PBEsol predicts that S replacing O (S_{O}) (next to 4 Y) in Y₆MoO₁₂ (space group R3̄) (on 1 of 36 sublattice sites) (remark: doubtful: the cell isn't fully relaxed) has a substitution energy of 4.59 eV.